Calculated properties

compound  symmetry  case  theory  remark  core-level Sn 3d binding-energy shift (relative to Sn on In's site at charge +1) [eV]
bixbyite In2O3  Ia-3  magnesium on the indium site paired with tin on the indium site, charge 0, on the In site with 6 O at 2.13 to 2.23 Å and the In site with 6 O at 2.18 Å, atom: Sn with 6 O at 2.06 to 2.11 Å, part of the defect  PBEsol ΔSCF on r2SCAN geometries  such values missed their lab check, which had only other elements  -0.43